Computed values

MACE-MPA-0 (machine-learned potential) gives RhCo (001) [C2/m] (8.6 Å slab) a γ_surf of 2.27 J/m^2.

DFT-HSE06 predicts that ZrCuSi (001) [Pnma] (14.4 Å slab) (remark: doubtful: it includes the strain energy of another functional's geometry) has a γ_surf of 2.41 J/m^2.

DFT-PBEsol predicts that ordered Hg0.8Zn0.2Se0.4Te0.6 (11-20) [R3m] (4.4 Å slab) has a γ_surf of 0.12 J/m^2.

DFT-PBEsol predicts that Y3Pd3Ag2 (10-11) [P63/mcm] (6.6 Å slab) has a γ_surf of 1.37 J/m^2.

DFT-PBEsol gives BiGaO3 (11-20) [R-3] (5.2 Å slab) a γ_surf of 0.37 J/m^2.

MS-PBEl gives CuAl4 (10-11) [R-3m] (12.1 Å slab) (remark: doubtful: it includes the strain energy of another functional's geometry) a γ_surf of 1.01 J/m^2.

DFT-r2SCAN predicts that the (11-20) surface of Ba2AuN [R-3m] (6.0 Å film) has a γ_surf of 0.56 J/m^2.

optPBE-vdW gives ZrTiPd (100) [I4mm] (7.9 Å slab) (remark: doubtful: it includes the strain energy of another functional's geometry) a γ_surf of 2.00 J/m^2.

HSEsol gives Ti2In5 (100) [P4/mbm] (9.9 Å slab) (remark: doubtful: it includes the strain energy of another functional's geometry) a γ_surf of 1.32 J/m^2.

DFT-HSE06 predicts that Cu5Al (10-10) [P-62m] (11.5 Å slab) (remark: doubtful: it includes the strain energy of another functional's geometry) has a γ_surf of 1.57 J/m^2.

DFT-PBEsol gives BaYPt2 (110) [P4/mmm] (7.5 Å slab) a γ_surf of 0.84 J/m^2.

PBEsol+D3(BJ) gives the (010) surface of SrHOI [Pnma] (4.2 Å film) (remark: doubtful: it includes the strain energy of another functional's geometry) a γ_surf of 0.53 J/m^2.

SevenNet-l3i5 (machine-learned potential) gives SrBiF5 (110) [C2/c] (8.4 Å slab) a γ_surf of 0.35 J/m^2.

DFT-r2SCAN gives the (110) surface of Co3CuAl2 [P4mm] (3.9 Å film) a γ_surf of 1.72 J/m^2.

PET-MAD-S 1.6 (machine-learned potential) gives the (001) surface of HfPo [Fm-3m] (11.9 Å film) a γ_surf of -1.15 J/m^2.

mBEEF gives BaMg2Bi2 (101) [I4/mmm] (4.4 Å slab) (remark: doubtful: it includes the strain energy of another functional's geometry) a γ_surf of 0.44 J/m^2.

DFT-HSE06 gives Ge3O4 (010) [Pbam] (12.5 Å slab) a γ_surf of 0.32 J/m^2.

PET-OMat-S (machine-learned potential) predicts that the (10-10) surface of Ru5Rh [R32] (8.1 Å film) has a γ_surf of 3.14 J/m^2.

DFT-PBEsol gives ZrPdNiSn (110) [F-43m] (9.1 Å slab) a γ_surf of 1.51 J/m^2.

BEEF-vdW predicts that Y6MoSb2 (10-10) [P-62m] (14.0 Å slab) (remark: doubtful: it includes the strain energy of another functional's geometry) has a γ_surf of 0.89 J/m^2.

DFT-HSE06 gives the (100) surface of PdNiP [P4/nmm] (14.3 Å film) (remark: doubtful: it includes the strain energy of another functional's geometry) a γ_surf of 0.71 J/m^2.

DFT-PBEsol gives VWGe4 (110) [C2/m] (9.1 Å slab) a γ_surf of 1.84 J/m^2.

PBEsol+D3(BJ) gives ordered K0.5Na0.5GeAs (11-20) [P3m1] (7.6 Å slab) (remark: doubtful: it includes the strain energy of another functional's geometry) a γ_surf of 0.73 J/m^2.

PET-OMAD-S (machine-learned potential) gives Pd8AgZn2 (100) [C2/m] (19.6 Å slab) a γ_surf of 1.77 J/m^2.

PET-OMat-S (machine-learned potential) gives the (11-20) surface of BaRh2Zn [R3m] (4.4 Å film) a γ_surf of 0.99 J/m^2.

vdW-DF2 gives MgYNi2Ga2 (10-10) [P-3m1] (7.2 Å slab) (remark: doubtful: it includes the strain energy of another functional's geometry) a γ_surf of 1.05 J/m^2.

DFT-HSE06 predicts that SrPtGe (001) [P213] (6.6 Å slab) (remark: doubtful: it includes the strain energy of another functional's geometry) has a γ_surf of 1.02 J/m^2.

DFT-r2SCAN predicts that NiAgSe3 (010) [C2/m] (5.8 Å slab) has a γ_surf of 0.59 J/m^2.

HISS gives ZrIn2Al (100) [I4/mmm] (4.1 Å slab) (remark: doubtful: it includes the strain energy of another functional's geometry) a γ_surf of 1.44 J/m^2.

HSE12s predicts that the (110) surface of Ti3IrO [Cmcm] (8.6 Å film) (remark: doubtful: it includes the strain energy of another functional's geometry) has a γ_surf of 2.35 J/m^2.

DFT-r2SCAN gives the (010) surface of Sc3RhCo2Ge3 [Amm2] (22.1 Å film) a γ_surf of 2.13 J/m^2.

DFT-r2SCAN gives the (11-20) surface of LaSF [P-6m2] (16.4 Å film) a γ_surf of 0.95 J/m^2.